Simulation summary

Task: estimate the r2SCAN+rVV10 result for a slab model of the orthorhombic Pca21 HfO2 (110) surface (free-standing, 8 cation layers) (polarization along c, HCl adsorbed on both sides, 1 per side per 36 Å² surface cell) (remark: the same calculation in HSE06 missed its lab check; sensitive to the arrangement of H; the k-mesh can miss a band edge).
Answer: ionisation energy (from the bulk band edge, mean of both faces) 8.10 eV

Q: What does r2SCAN give for Al substituting for Ni at the (110) twin boundary in MnP-type NiSi (substituting for Ni 2.9 Å from the boundary plane, one solute atom per 0.68 nm²) (remark: not checked against measurements)?
A: The segregation energy from a substitutional site in bulk NiSi (negative if bound) is -0.21 eV.

Q: What does r2SCAN+rVV10 give for zinc blende AlN with Ca on 25% of the cation sites and Zr on 25% of the cation sites (stress-free, one quasi-random Al24Ca12Zr12N48 cell)?
A: The volume per cation site is 26.43 Å³.

Q: What does RPBE at r2SCAN's lattice give for B on Si's site next to N on Si's site in diamond cubic Si [Fd-3m] (charge 0, C3v symmetry, local vibrational mode: the highest of 2, 2-fold degenerate)?
A: The harmonic wavenumber (64-site cell, one k-point) is 702 cm-1.

Task: estimate the optB88-vdW//r2SCAN+rVV10 result for an inhibitor layer of butyl(dimethylamino)dimethylsilane (bound by SiMe2(nBu)(NMe2) + H* → SiC6H15* + C2H7N) on a-SiO2 slab with 4.1 surface OH per nm² (supercell area of 1.45 nm²) (remark: r2SCAN+rVV10 missed its lab check on layers' densities and losses; one patch of a glass that a learned potential made; the slab has a lower form).
Answer: saturation coverage (until sites run out or further molecules gain over 0.6 eV less than the first) 2.1 molecules per nm²

Q: What does DD-r2SCAN give for a rhodium-on-zirconium substitution (RhZr) in m-zirconium oxide (total magnetic moment 1 μB for q = -4 and 0 μB for q = -5, metastable configuration at q = -4) (remark: one charge is never the lowest (negative U); it has rearranged away from the named sites)?
A: The mass-weighted displacement ΔQ between the charge states (-4/-5) is 7.27 amu^½ Å and the largest displacement of an atom between the charge states (-4/-5) is 0.69 Å.

Q: What does r2SCAN+rVV10 give for initially unpassivated platinum (111) surface with chlorine adsorbed to an areal density of 3.7 atoms/nm² (cell area 0.80 nm²) (remark: r2SCAN+rVV10's magnetism here may be an artefact)?
A: The number of broken back bonds in the cell is 0.0.

Task: estimate the r2SCAN+rVV10 result for the reaction [C4H12NSi]* + Mo(cht)(CO)3 → [C4H12NSi]Mo(cht)(CO)2* + CO (Mo(cht)(CO)3 = tricarbonyl(cycloheptatriene)molybdenum) at a full inhibitor layer of bis(dimethylamino)dimethylsilane (bound by SiMe2(NMe2)2 + H* → SiC4H12N* + C2H7N; 1.8 per nm²), less one molecule per cell, on a-Al2O3 slab with 7.2 surface OH per nm² (supercell area of 1.11 nm²) (remark: not checked against measurements; from a constrained structure, not a true saddle; one patch of a glass that a learned potential made; the constraint may raise the top; the slab has a lower form).
Answer: transition-state energy (relative to the separated reactants) 0.68 eV and activation barrier (from the adsorbed state) 1.83 eV

Q: What does LDA give for polar orthorhombic (Pca21) HfO2 with Nd on 6.25% of the cation sites and compensating vacancies on 1.56% of the O sites (coherently strained (001) film, +2% biaxial, disorder represented by one Hf30Nd2O63 quasirandom cell, single ferroelectric domain, 1-axis long, 3-axis parallel to the fluorite-referenced polarization) (remark: not checked against measurements)?
A: The elastic constant C44 is 86 GPa, the elastic constant C55 is 73 GPa and the elastic constant C66 is 106 GPa.

Task: estimate the r2SCAN+rVV10 result for monoclinic (P21/c) Hf0.5Zr0.5O2 with Ca on 6.25% of the cation sites and compensating vacancies on 3.12% of the O sites (clamped to the polar phase's (001) plane at 0% biaxial strain, in its own lowest orientation, one quasi-random Hf15Zr15Ca2O62 cell).
Answer: mean Bader charge of Ca 1.58 e, mean Bader charge of Hf 2.71 e, mean Bader charge of Zr 2.67 e and mean Bader charge of O -1.35 e

Task: estimate the HSE06 on r2SCAN geometries result for an O atom (bonded to 3 In and 1 Zn at 2.03 to 2.27 Å) in a-In–Ga–Zn–O with cation ratio In:Ga:Zn = 5:1:3 (undefected host, quenched structure no. 2) (remark: such values missed their lab check; a learned potential made the glass).
Answer: quadrupole coupling C_Q of ¹⁷O 4.00 MHz

Task: estimate the HSE06 result for a Si atom (bonded to 1 H at 1.46 Å, 1 O at 1.64 Å, 1 Si at 2.34 Å and 1 Ge at 2.36 Å; 0.7 Å into the Si0.5Ge0.5 from the interface) in a stack of SiO2 on Si0.5Ge0.5(001) strained to Si (remark: one small model of the interface; the alloy is an ordered stand-in).
Answer: intrinsic-atomic-orbital (IAO) charge of Si (ground state) 0.71 e

Task: estimate the ωB97X-D3(BJ) result for gaseous O2⁻ (doublet, anion of: oxygen).
Answer: zero-point energy 0.078 eV and harmonic wavenumber 1257 cm-1

Task: estimate the r2SCAN result for an O atom (bonded to 1 In and 3 Zn at 1.96 to 2.14 Å) in InGaZnO4 (amorphous, low density, 5.24 g/cm³) (undefected host, quenched structure no. 4) (remark: such values missed their lab check; a learned potential made the glass).
Answer: quadrupole coupling C_Q of ¹⁷O 2.26 MHz and field-gradient asymmetry η 0.88

Task: estimate the CCSD(T)//ωB97X-D3(BJ) result for the gas-phase dissociative ionization e⁻ + VMe3 → VMe2 + CH3⁺ + 2 e⁻ (remark: not checked against measurements).
Answer: thermochemical threshold energy at 0 K 12.15 eV

Q: What does r2SCAN+rVV10 give for initially unpassivated aluminum (100) surface with hydrogen adsorbed to an areal density of 25.1 atoms/nm² (cell area 1.27 nm²) (remark: a rebuilt layer, which a real surface needn't reach; this method missed its lab check on level shifts)?
A: The work function is 4.37 eV and the change in work function from the unmodified surface is -0.05 eV.

Task: estimate the HSE06 on r2SCAN geometries result for an O atom (bonded to 3 Ga; 3.12 Å from the defect) at an O vacancy (charge 0; the missing O was bonded to 2 Ga; nearest metals Ga at 1.3 Å, Ga at 1.6 Å, Ga at 3.0 Å, Ga at 3.5 Å and Ga at 3.7 Å) in amorphous Ga2O3 (remark: such values missed their lab check; a learned potential made the glass; includes a lasting rearrangement of the glass).
Answer: quadrupole coupling C_Q of ¹⁷O 5.52 MHz

Q: What does r2SCAN-D4//ωB97X-D3(BJ) give for the gas-phase dissociation [LiF]2 → LiF + LiF (remark: not checked against measurements)?
A: The bond dissociation energy at 0 K is 2.60 eV.

Q: What does r2SCAN+rVV10 give for tetragonal (P42/nmc) HfO2 with Lu on 12.5% of the cation sites and compensating vacancies on 3.12% of the O sites (stress-free, one quasi-random Hf28Lu4O62 cell) (remark: the tetragonal cell is distorted, and is tetragonal only on average)?
A: The mean Born effective charge of Lu is 3.90 e, the mean Born effective charge of Hf is 5.22 e and the mean Born effective charge of O is -2.61 e.

Task: estimate the LDA on r2SCAN+rVV10 geometries result for W in place of Hf at the 180° domain wall on (100) in polar orthorhombic (Pca21) Hf0.5Zr0.5O2 (with the tetragonal pattern reversed and the polar layers in register, cations ordered in planes that alternate along c, charge +2, defect at (0, 0, 0) of the non-polar parent's cell, one defect per 51 Å² of wall, wall moving with oxygen crossing the cation plane) (remark: not checked against measurements).
Answer: barrier for the same area of wall without the defect 0.138 eV

Q: What does PBEsol + transition-state theory with r2SCAN vibrations give for a single Ir vacancy on Si-terminated IrSi(011) (MnP type) (unreconstructed, termination with the lowest surface energy) (remark: the same calculation in r2SCAN missed its lab check on pure metals' adatoms; the perfect crystal would probably distort at 0 K; a lower path may exist; the crystal distorts easily, so it may depend on the cell; may not be converged with the cell's size)?
A: The log10 of the surface mass-transport diffusivity δD in cm³/s at 100 °C (across [100], stoichiometric crystal) is -64.5, the log10 of the surface mass-transport diffusivity δD in cm³/s at 300 °C (across [100], stoichiometric crystal) is -44.8 and the log10 of the surface mass-transport diffusivity δD in cm³/s at 400 °C (across [100], stoichiometric crystal) is -39.4.

Q: What does scalar-relativistic LDA give for an isolated neutral Ne–Os atom pair (lowest-energy state found, with respect to the isolated atoms) (remark: not checked against measurements)?
A: The interaction energy (0.6 Å apart) is 601.2 eV, the interaction energy (0.7 Å apart) is 339.8 eV and the interaction energy (0.8 Å apart) is 202.3 eV.

Q: What does r2SCAN+rVV10 give for the reaction [C5H7O2]* + Ru(tmm)(CO)3 → [C5H7O2]Ru(tmm)(CO)2* + CO (Ru(tmm)(CO)3 = tricarbonyl(trimethylenemethane)ruthenium) at a full inhibitor layer of acetylacetone (enol) (bound by Hacac + NH2* → C5H7O2* + NH3; 3.4 per nm²), less one molecule per cell, on amorphous Si3N4 film surface with NH2 and NH site densities of 4.3 and 4.3 nm⁻², respectively (supercell area of 1.16 nm²) (remark: an unconfirmed saddle; one patch of a glass that a learned potential made; the slab has a lower form)?
A: The reacting Ru-O distance at the transition state is 2.77 Å and the reacting Ru-C distance at the transition state is 2.70 Å.

Task: estimate the CCSD(T)//PBE0-D3(BJ) result for the gas-phase reaction [BMe2Cl]2 → 2 BMe2Cl (remark: not checked against measurements; the dimer is a loose pair).
Answer: dissociation enthalpy at 298 K 12.1 kJ/mol

Task: estimate the ωB97X-D3(BJ) result for gaseous NbF5(CO) (name: carbonylpentafluoroniobium).
Answer: shortest Nb-F distance (center to ligand) 1.826 Å, longest Nb-F distance (center to ligand) 1.867 Å, Nb-C distance 2.546 Å, smallest C-Nb-F angle 78 degrees, largest C-Nb-F angle 180 degrees and smallest F-Nb-F angle 88 degrees

Task: estimate the HSE06-D3(BJ)//r2SCAN+rVV10 result for the reaction Cu(NMe3)* + 2 Cl* → Cu vacancy + CuCl2(NMe3)(g) at a top Cu atom (originally bonded to 4 Cl) on (001)-oriented CuCl2 surface (cell area 1.67 nm²) (remark: not checked against measurements; a lower magnetic state may exist; a state may be metastable; its electronic state is in doubt).
Answer: desorption energy of the etch product 2.47 eV

Task: estimate the harmonic transition-state theory on optB88-vdW//rev-vdW-DF2 result for the loss of one O atom from adsorbed CH3CO to the Rh(211) surface, leaving CH3C* and O* (remark: the same calculation in rev-vdW-DF2 missed its lab check on barriers).
Answer: log10 of the forward rate constant in s⁻¹ (200 °C) 1.3, log10 of the forward rate constant in s⁻¹ (300 °C) 3.1, log10 of the forward rate constant in s⁻¹ (400 °C) 4.3 and log10 of the backward rate constant in s⁻¹ (300 °C, per site at unit coverages) 2.1

Task: estimate the r2SCAN+rVV10 result for zinc-blende-type GaN alloyed with Mg and Nb at cation fractions of 33.3% and 16.7%, respectively (zero external stress, random alloy modelled by one Ga24Mg16Nb8N48 SQS).
Answer: effective coordination number of Ga 3.8, mean bond length of Ga 1.951 Å, effective coordination number of Nb 3.9, mean bond length of Nb 1.942 Å, effective coordination number of Mg 3.9 and mean bond length of Mg 2.065 Å

Q: What does rev-vdW-DF2 give for HCHO adsorbed on CoAl(110) exposing both Al and Co atoms?
A: The shortest bond from adsorbate C to surface Co is 2.01 Å, the shortest bond from adsorbate C to surface Al is 2.51 Å, the shortest bond from adsorbate H to surface Co is 1.64 Å, the shortest bond from adsorbate O to surface Al is 1.92 Å, the shortest bond from adsorbate O to surface Co is 2.01 Å and the longest C-H bond length within the adsorbate is 1.23 Å.

Task: estimate the r2SCAN+rVV10 result for hydroxylated wurtzite ZnO(0001), with 5.6 bridging OH per nm², after adsorbing 0.9 HCl per nm² (1.08 nm² cell) (remark: a rebuilt layer, which a real surface needn't reach; the polar slab has an unscreened field).
Answer: highest occupied level of the slab (relative to vacuum) -5.55 eV and lowest unoccupied level of the slab (relative to vacuum) -3.89 eV

Task: estimate the r2SCAN result for IrAl(110) / TaN(0001) (WC type, Ta-terminated) coincidence interface containing interstitial O (most energetically favourable site, 1 impurity atom per 1.14 nm², cell matching 9:16, misorientation 5.9°, strain on TaN -0.4%/-4.2%) (remark: an idealized interface, with no sites tried inside the TaN).
Answer: shortest O-Al distance from the solute 1.74 Å, shortest O-Ta distance from the solute 1.99 Å and Voronoi volume of the O solute 10.0 Å³

Q: What does LDA give for polar orthorhombic (Pca21) HfO2 with Gd on 6.25% of the cation sites and Nb on 6.25% of the cation sites (stress-free, one quasi-random Hf28Gd2Nb2O64 cell, single domain, axis 1 the long one and 3 along the polarization as counted from fluorite) (remark: not checked against measurements)?
A: The piezoelectric constant e33 is -1.56 C/m², the piezoelectric constant e31 is -1.37 C/m², the piezoelectric constant e32 is -1.42 C/m², the piezoelectric constant e15 is -0.17 C/m² and the piezoelectric constant e24 is 0.77 C/m².